CdHfTiO5 (Cmc21) by DFT-PBEsol => strong optical absorption onset E_onset at 10 μm⁻¹ 3.334 eV, reflectance at 589 nm 16.82 %, refractive index at a wavelength of 589 nm 2.390, 589 nm extinction coefficient 0.000, refractive index at a wavelength of 193 nm 2.195, 193 nm extinction coefficient 1.370
GaB2P2Sb (P3m1, trigonal), As-on-P substitution (AsP) (next to 3 B and 1 Ga), substituted fraction x = 1/8 by DFT-HSE06 (remark: doubtful: it includes the strain energy of another functional's geometry) => energy of substitution -0.05 eV